Simulation summary

Calculations on Hf2SSeTe2 in Pmm2 (at 2 gigapascals) with GGA-PBEsol yield a calculated E_g of 0.00 eV.
Calculations on V3NbAl2N2 in P3m1 with r²SCAN yield a calculated E_g of 0.00 eV.
With HSE06+D3(BJ), we obtain for 3R-Ta2CS2 ((0001)-plane biaxial strain: +2%) a calculated E_g of 0.00 eV.
With DFT-LDA, we obtain for Na2LiCoH6 in P-3m1 a calculated E_g of 1.67 eV.
Calculations on Mo2O3 in R-3c (-2% axial strain in the [11-20] direction) with r²SCAN yield a calculated E_g of 0.00 eV.
Calculations on CH3Cl3Sn in Pnma with TM yield a calculated E_g of 3.98 eV.
With mTASK, we obtain for ZrSi2 in Cmcm (at 10 gigapascals) a calculated E_g of 0.00 eV. As measured, ZrSi2 (Cmcm) at ambient pressure has a band gap of 0 eV (metallic, no gap).
With B1WC, we obtain for InAl5As5Sb in Cm a calculated E_g of 1.73 eV.
With GGA-PBEsol, we obtain for NiGeO3 in R-3 (remark: doubtful: two programs disagree under PBEsol) a calculated E_g of 1.10 eV.
With GW (G0W0@PBEsol), we obtain for Tl3AsSe3 in R3m (+1.5% uniaxial strain along [1-100]) a calculated E_g of 0.76 eV. Experimentally, unstrained Tl3AsSe3 (R3m) has a band gap of 1.3 eV.
Calculations on RhSn2 in I4/mcm ((110)-plane biaxial strain: +2%) with MGGAC yield a calculated E_g of 0.00 eV. As measured, unstrained RhSn2 (C16, I4/mcm) has a band gap of 0 eV (a metal, no gap).
Calculations on CV2 in P-3m1 with r²SCAN+rVV10 yield a calculated E_g of 0.00 eV. Experiment gives VC0.5 (alloy, orthorhombic, Pbcn) a band gap of 0 eV (a metal, no gap).
With rMS-RPBEl, we obtain for C17H10FN3O2 in P-1 (at 3 gigapascals) a calculated E_g of 2.26 eV.
With SCAN, we obtain for Rb2SCl4Br2 in I4/mmm a calculated E_g of 2.03 eV.
With GW (G0W0@r²SCAN), we obtain for Li8SnGeO8 in Amm2 a calculated E_g of 6.07 eV.
Calculations on KHg2PSe4 in I222 with HSE yield a calculated E_g of 0.94 eV.
Calculations on NbCo2Al in Fm-3m (on the lattice of NbIr2Al) with HSE yield a calculated E_g of 0.00 eV.
Calculations on ordered WSe1.25Te0.75 in Cm (+3.6% axial strain in the [010] direction) with HSE06@PBE yield a calculated E_g of 1.18 eV.
With HSE, we obtain for ZrCo3Ge2Si2 in Pm a calculated E_g of 0.00 eV.
With HSE12s, we obtain for Ga5AlN3P3 in P3m1 a calculated E_g of 0.00 eV.
With M06-SX, we obtain for SnSb2O6 in C2/c ((001)-plane biaxial strain: -1.6%) a calculated E_g of 0.75 eV.
With r²SCAN+D3(BJ), we obtain for NbVI6 in P-31m (-1.5% uniaxial strain along [11-20]) (remark: doubtful: the gap is so narrow that the bands may be crossed or inverted) a calculated E_g of 0.02 eV.
With HSE03, we obtain for MgLaYAl in P42/mmc a calculated E_g of 0.00 eV.
Calculations on V3Fe in Pm-3n with HISS yield a calculated E_g of 0.00 eV.
With HSE, we obtain for KCuSe in P63/mmc a calculated E_g of 1.37 eV.
With HSE, we obtain for TiRu4Ge3 in I4/mmm a calculated E_g of 0.00 eV.
Calculations on ZnSnGePAs in P1 (-1% biaxial strain in the (001) plane) with HSE yield a calculated E_g of 0.34 eV.
Calculations on RbAuF4 in P4/mmm (at 2.5 gigapascals) with HSE yield a calculated E_g of 0.00 eV.
With GGA-PBEsol, we obtain for CuLi2IrH6 in P-3m1 a calculated E_g of 0.77 eV.
With evGW0@r²SCAN, we obtain for NaSrLaBr6 in P3 a calculated E_g of 6.72 eV.
Calculations on Fe3Co2 in P-3m1 ((0001)-plane biaxial strain: -3%) with r²SCAN yield a calculated E_g of 0.00 eV.
Calculations on Cd5Sn3 in P4/mmm (constrained to the In5Sn3 lattice) with GGA-PBEsol yield a calculated E_g of 0.00 eV.